Formula, Symmetry, System, Method, Remark, Result
magnesia (MgO), Fm-3m, Cu_Mg, r2SCAN, the spin is unsure, "local magnetic moment on the Cu atom in charge state 0, within its PAW sphere 0.67 μB"
cubic Sc2O3, Ia-3, "Cu on Sc's site, on the 8a site with 6 O neighbours at a mean 2.12 Å", r2SCAN, the spin is unsure, "local magnetic moment on the Cu atom in charge state 0, within its PAW sphere 0.94 μB; local magnetic moment on the Cu atom in charge state -1, within its PAW sphere 0.67 μB"